Simulation summary

Formula & Space group & Case & Functional & Remark & Result & experimental value \\
\hline
MgAu$_{4}$Sn & F$\bar{4}$3m & - & MACE-MPA-0 (machine-learned potential) & without LO-TO splitting & highest Γ-point phonon frequency 192 cm⁻¹ & - \\
Pb$_{5}$S$_{2}$Se$_{2}$Te & I$\bar{4}$m2 & - & GGA-PBEsol & doubtful: the cell's symmetry or starting geometry may have kept it from a lower structure & m$_{h}$* (harmonic average over directions) 0.502 m_e & - \\
defect chalcopyrite CdIn2Te4 & I-4 & - & GGA-PBEsol & - & effective mass of electrons 0.08 m_e & electron mass = 0.15 m_e (approximate, nearly independent of composition across the CdIn2Se4-CdIn2Te4 alloys, thermoelectric power) \\
RuCo7 & Amm2 & -1% uniaxial strain along [010] & GGA-PBE & - & a-axis lattice constant 2.536 Å; lattice parameter b 8.056 Å; c-axis lattice parameter 8.758 Å; calculated density 9.533 g/cm³; average nearest-neighbour interatomic distance 2.450 Å; minimum distance from Ru to its nearest neighbors 2.521 Å & - \\
α-GeTe & R3m & +1.6% biaxial strain in the (11-20) plane, other dimensions held & PBE+SOC & - & computed bandgap energy 0.29 eV & unstrained GeTe (R3m): optical gap = 0.5 eV \\
Sr$_{2}$ZnN$_{2}$ & I4/mmm & +2% equibiaxial strain in (001), other strain components zero & HSE06@PBE & - & computed bandgap energy 1.75 eV & - \\
Tm$_{2}$Ni$_{3}$Si$_{5}$ & Ibam & - & GGA-PBE & - & E$_{f}$ -0.78 eV atom⁻¹ & - \\
Li$_{2}$AgBi & Fm$\bar{3}$m & - & GGA-PBEsol & - & DOS within ~0.2 eV of E$_{F}$ 0.312 states/eV per atom; average electron speed at the Fermi level 7.281 10⁵ m/s & - \\